compound	symmetry	system	functional	remark	result
the reaction MoI4* → MoI3* + I* on Si-terminated tetragonal MoSi2(112)	-	-	RPBE//rev-vdW-DF2	this method puts whole depositions too far uphill	reaction energy (each species adsorbed separately) -2.13 eV
pristine Cu(111)	-	one impact of a neutral 15 eV Ar atom, normally incident on a substrate at 0 K, aimed 0.1 Å off the outermost copper atom, along a line 0.10 Å from top-layer copper and 1.36 Å from copper 2.1 Å beneath the top	r2SCAN molecular dynamics	one trajectory, not a mean	greatest depth of the Ar (below the host's highest atom, negative above it) -1.34 Å; closest approach of the projectile to any Cu atom 1.50 Å; greatest recoil energy of any of the slab's Cu atoms 10.04 eV
amorphous SiO2 with 4.1 OH per nm²	-	bis(tert-butylimido)bis(dimethylamido)molybdenum adsorbed on a full inhibitor layer of bis(dimethylamino)dimethylsilane (bound by SiMe2(NMe2)2 + H* → SiC4H12N* + C2H7N; 2.1 per nm²), less one molecule per cell,, 1.45 nm² cell	r2SCAN+rVV10	one patch of a glass that a learned potential made; the reference layer relaxed to a lower form; the slab has a lower form	shortest distance from the molecule's H to an inhibitor's H 2.17 Å; height of the precursor's Mo above the undisturbed layer's top heavy atom 1.0 Å; net Bader charge of the adsorbed molecule 0.01 e
orthorhombic CaPtIn intermetallic	#62	r²SCAN meta-GGA geometry, axes labelled c, a, b from longest to shortest	r2SCAN	-	ballistic conductance per area (across the (001) plane) 0.355 ×10¹⁵ S/m²; ballistic conductance per area (across the (100) plane) 0.391 ×10¹⁵ S/m²; ballistic conductance per area (across the (010) plane) 0.541 ×10¹⁵ S/m²; ballistic conductance per area (across the (110) plane) 0.530 ×10¹⁵ S/m²; ballistic conductance per area (across the (101) plane) 0.383 ×10¹⁵ S/m²; ballistic conductance per area (across the (011) plane) 0.514 ×10¹⁵ S/m²
decomposition CH2CH* → CH2C* + H* over Si-terminated PtSi(011), indexed with b < a < c	-	-	RPBE//rev-vdW-DF2	-	activation barrier from the adsorbed reactant 2.05 eV
amorphous Ga-Zn-O with Ga:Zn = 1:5	-	O atom (bonded to 3 Zn; 3.74 Å from the defect) at an O vacancy (charge +2; the missing O was bonded to 4 Zn; nearest metals Zn at 2.3 Å, Zn at 2.7 Å, Zn at 2.8 Å, Zn at 3.4 Å and Zn at 3.7 Å)	r2SCAN	not checked against measurements; a learned potential made the glass; without the cell's charged background, about 0.2 eV higher per unit of positive charge; with the core hole its sign may differ	initial-state O 1s binding-energy shift (relative to its element's mean in the defect-free film) -0.58 eV; initial-state O 1s binding-energy shift (relative to the same atom without the defect) 0.36 eV
Ga–O bond cleavage by F⁻ in the gallium silicate cluster model Ga(OH)2(H2O)-OSi(OH)3 in aqueous solution	-	3 additional explicit water molecules, 1 M etchant, pathway in which the metal first binds the incoming group	ωB97M-V/SMD//B3LYP-D4	this method missed its lab check; the metal has fewer neighbors than in many solids, so may react far more easily than its film; the metal may hold too few waters; ωB97M-V's barriers on metals are below measured ones; forms with a further bridge, which can be much lower, were left out	gas-phase electronic part of the Gibbs energy barrier at 25 °C 51.0 kJ/mol; continuum solvation part of the Gibbs energy barrier at 25 °C 6.6 kJ/mol; zero-point part of the Gibbs energy barrier at 25 °C -7.9 kJ/mol; thermal enthalpy part of the Gibbs energy barrier at 25 °C -4.9 kJ/mol; entropic (-TΔS) part of the Gibbs energy barrier at 25 °C 10.5 kJ/mol
the aqueous oxidation of the Ga-P bond of Ga(OH)2(H2O)-PH2 (a cluster model of GaP) by Cl2	-	3 further explicit waters, etchant at 1 mol/L, multistep oxidation	PBE0-D3(BJ)/SMD//B3LYP-D4	this method missed its lab check; in ωB97M-V/SMD it lies below a neighboring minimum, so is no barrier from that side; the vibrations don't confirm a saddle; includes the metal's uptake of water; the metal may hold too few waters	Gibbs energy of the third transition state relative to the separated reactants (Ga-Cl forms and P-Cl breaks, 25 °C) -233.0 kJ/mol
adsorbate-free Ru(0001) versus β-phase Si3N4(0001) with coverages of 6.0 OH nm⁻² and 6.0 NH nm⁻²	-	initial uptake of bis(ethylcyclopentadienyl)ruthenium after the inhibitor acetylacetone (enol) (100 Pa; a layer with a one-molecule gap in each cell wherever it stays), precursor supplied at 10 Pa	transition-state theory on r2SCAN+rVV10 (no better than guessing on published processes)	this method missed its lab check on sticking probabilities; first steps on ideal surfaces, not a film's selectivity; the slab has a lower form; this approach missed its lab check on selectivity; uptake on Ru(0001) may be too high	log10 of the uptake rate on Ru(0001) over that on hydroxylated Si3N4 (150 °C) 23.1; log10 of the uptake rate on Ru(0001) over that on hydroxylated Si3N4 (250 °C) 18.4; log10 of the uptake rate on Ru(0001) over that on hydroxylated Si3N4 (350 °C) 14.9
ZnO (P63mc) with I on 2.78% of the O sites (1.2×10²¹ cm⁻³)	-	periodic array of neutral dopants, at the undoped r2SCAN lattice, no spin-orbit coupling	r2SCAN	not checked against measurements	number of free electrons per dopant 1
freestanding (001)-oriented HfO2 thin film 3 cation layers thick, cut from the ferroelectric orthorhombic Pca2_1 phase	-	polarization along c, per 26 Å² cell: 2 H2O on each side, 1 H⁺ removed from the positive side and added to the negative side	HSE06 on r2SCAN+rVV10 geometries	not checked against measurements	surface energy (mean of both faces, relative to the crystal and free H2O at 0 K) -0.10 J/m²; energy relative to the bulk monoclinic (P21/c) phase and free H2O at 0 K 17.3 meV per cation; energy of the crystal that it was cut from relative to the bulk monoclinic (P21/c) phase 72.4 meV per cation; energy change from the bare film (per cell, taking up H2O, negative if favorable) -7.753 eV
gaseous InCpMe	-	name: (cyclopentadienyl)(methyl)indium	ωB97M-V//ωB97X-D3(BJ)	not checked against measurements	vertical ionization energy 6.61 eV; adiabatic ionization energy 5.78 eV; vertical electron affinity 1.04 eV; adiabatic electron affinity (the anion is rearranged) 1.81 eV; anion vertical detachment energy (the anion is rearranged) 2.48 eV
near-interface Si dangling bond (back bonds: 2 N, 1 O) in Si2N2O on Si(001)	-	3.4 Å into the amorphous Si2N2O from interface 2, total charge 0, reaction: Si-H + HF → Si-F + H2	RPBE	one path at one site in one model; the reactants have a lower arrangement; not checked against measurements	forward barrier 1.39 eV; reaction energy (final less initial state) -0.63 eV
hexagonal La2O3	-	V(La) defect, total magnetic moment 0 μB for q = -1 and 1 μB for q = -2, metastable configuration at q = -2	HISS + one-dimensional multiphonon theory with HSE06 coupling	a lower electronic state was found; one charge is never the lowest (negative U); the carrier changes its orbital on the way; one vibration describes it poorly; from an extrapolated curve; such values missed their lab check badly, and real capture can be far faster	direct multiphonon capture cross-section at 300 K (electron capture at charge -1) 1.1e-16 cm²
Co(CO)3(NO)/Si(100)-(2×1)-Cl (one Cl bonded to each dimer atom)	-	molecular adsorbate, areal density 0.85 nm⁻²	rev-vdW-DF2//r2SCAN+rVV10	not checked against measurements	adsorption energy (negative if bound) -0.26 eV
pseudomorphic Ir/Mg(0001)	-	1 atomic layer	r2SCAN+rVV10	-	work function 5.28 eV; shortest distance from the first layer to substrate Mg 2.57 Å; magnitude of the top layer's Hirshfeld spin moment per atom 0.00 μB; top layer's d-band centre relative to the Fermi level -1.10 eV
clean ruthenium (0001) surface	-	ordered monolayer of the alkyne C6H10 (R-C≡CH → RCC* + ½ H2, R = butyl), coverage 3.97 molecules nm⁻², 1 per surface cell	rev-vdW-DF2	this kind of calculation missed its lab check	monolayer thickness (from the uncoated surface's top atom to the molecules', not counting H) 5.6 Å
dissociation of adsorbed CO2 into adsorbed CO and O on Ni(111)	-	-	harmonic transition-state theory on rev-vdW-DF2	this method missed its lab check on barriers	log10 of the forward rate constant in s⁻¹ (200 °C) 6.4; log10 of the forward rate constant in s⁻¹ (300 °C) 7.2; log10 of the forward rate constant in s⁻¹ (400 °C) 7.7; log10 of the backward rate constant in s⁻¹ (300 °C, per site at unit coverages) -0.8; log10 of the reaction probability per collision from the gas (300 °C) -5.4
isolated neutral Co–Sr atom pair	-	lowest state found, impact parameter b = 0, vs. Ecm	scalar-relativistic ωB97M-V	not checked against measurements	distance of closest approach (at 1 eV) 2.095 Å; distance of closest approach (at 3 eV) 1.765 Å; distance of closest approach (at 10 eV) 1.475 Å; distance of closest approach (at 30 eV) 1.252 Å; distance of closest approach (at 100 eV) 1.006 Å; distance of closest approach (at 300 eV) 0.800 Å
metal-ferroelectric-metal stack of (001)-oriented P4mm PbTiO3 and Pt(001) electrodes at zero bias	-	13 cation planes thick, ending in PbO, fcc Pt strained to fit the film, abrupt single-domain model	LDA on r2SCAN+rVV10 geometries	the same calculation in HSE06 missed its lab check	electron barrier (interface that the polarization points away from) 1.01 eV; electron barrier (interface that the polarization points toward) 0.67 eV; hole barrier (interface that the polarization points away from) 0.62 eV; hole barrier (interface that the polarization points toward) 0.97 eV
the gas-phase reaction Ti(MeCp)Et3 → Ti(MeCp)HEt2 + C2H4	-	-	r2SCAN-D4//PBE0-D3(BJ)	not checked against measurements	activation enthalpy at 298 K (one step) 136.6 kJ/mol
first-order saddle point on the gas-phase ligand-exchange pathway from Co(CH2CHCH2)(CO)3 + Al(CH3)2Cl to CoCl(CO)3 + Al(CH2CHCH2)(CH3)2	-	spin multiplicity 1, reaction step 1/2	ωB97X-D3(BJ)	-	Co-C distance (bond that the reaction breaks) 2.00 Å; Co-C Mayer bond order (bond that the reaction breaks) 0.88; Al-Cl distance (bond that the reaction breaks) 2.15 Å; Al-Cl Mayer bond order (bond that the reaction breaks) 1.02; Co-Cl distance (bond that the reaction forms) 3.82 Å; Co-Cl Mayer bond order (bond that the reaction forms) 0.03
a-InGaZnO4 obtained at a quenching rate of 270 K ps⁻¹	-	O atom (bonded to 1 In and 3 Zn; to 1 In, 1 Ga and 2 Zn without the defect; 2.66 Å from the defect) at interstitial H (charge -1; as H on metal; nearest metals Ga at 1.6 Å, Zn at 2.5 Å, Zn at 2.8 Å, Ga at 3.1 Å and Ga at 3.2 Å)	LAK on r2SCAN geometries	such values missed their lab check; a learned potential made the glass; usually not the lowest form at this charge	quadrupole coupling C_Q of ¹⁷O 1.60 MHz
polar orthorhombic (Pca21) Hf0.5Zr0.5O2 with Mg on 6.25% of the cation sites and compensating vacancies on 3.12% of the O sites	-	stress-free, one quasi-random Hf15Zr15Mg2O62 cell, uniform polarization reversal with the polar and spacer layers swapping roles	r2SCAN+rVV10	-	mean travel of the anions relative to the cations 0.493 Å; effective charge of an anion over its travel -1.97 e